Calculated properties

At the r2SCAN level, a Ga atom (neighbours O at 1.87, 1.89, 1.91, 1.93 and 2.00 Å; nearest metal Ga at 2.84 Å; 2.24 Å from the defect) at an O vacancy (charge +2; the missing O was bonded to 1 In and 2 Ga; nearest metals In at 2.2 Å, Ga at 2.2 Å, Ga at 2.3 Å, In at 3.4 Å and Zn at 3.4 Å) in amorphous mixed oxide of indium, gallium and zinc in the atomic proportions 2:3:1 (remark: not checked against measurements; a learned potential made the glass; without the cell's charged background, about 0.2 eV higher per unit of positive charge; with the core hole its sign may differ) shows an initial-state Ga 1s binding-energy shift (relative to its element's mean in the defect-free film) of 0.47 eV and an initial-state Ga 1s binding-energy shift (relative to the same atom without the defect) of 0.71 eV.